Simulation summary

Task: estimate the r2SCAN+rVV10 result for an adatom of Ti on free-standing monolayer WS2 (2H) under 4% biaxial tension (remark: not checked against measurements).
Answer: binding energy of the free neutral atom to the sheet (positive if bound) 2.90 eV

Q: What does rev-vdW-DF2 give for Na adatom on freestanding monolayer 1T-SnS₂ (remark: depends on the cell's size; not checked against measurements)?
A: The binding energy of the free neutral atom to the sheet (positive if bound) is 2.48 eV.

Q: What does r2SCAN+rVV10 give for an adatom of H on free-standing monolayer MoS2 (2H) under 2% biaxial compression (remark: not checked against measurements)?
A: The binding energy of the free neutral atom to the sheet (positive if bound) is 0.70 eV.

Q: What does DFT-HSE06 give for an adatom of H on free-standing monolayer WSe2 (2H) under 4% biaxial tension (remark: depends on the cell's size; the same atoms are lower as another defect; not checked against measurements)?
A: The binding energy of the free neutral atom to the sheet (positive if bound) is 0.51 eV.

Q: What does DFT-HSE06 give for a single S atom adsorbed on the Se side of free-standing 2H Janus MoSSe monolayer (remark: not checked against measurements)?
A: The binding energy of the free neutral atom to the sheet (positive if bound) is 1.43 eV.

Q: What does rev-vdW-DF2 give for Bi adatom on freestanding monolayer 1T-PtS₂ (remark: depends on the cell's size; not checked against measurements)?
A: The binding energy of the free neutral atom to the sheet (positive if bound) is 1.17 eV.

Q: What does DFT-HSE06 give for Si adatom on a freestanding h-BN monolayer (remark: not checked against measurements)?
A: The binding energy of the free neutral atom to the sheet (positive if bound) is 0.50 eV.

Task: estimate the r2SCAN+rVV10 result for hydrogen ad-atom on a single freestanding sheet of 2H-phase MoTe₂ (remark: the same atoms are lower as another defect; not checked against measurements).
Answer: binding energy of the free neutral atom to the sheet (positive if bound) 0.75 eV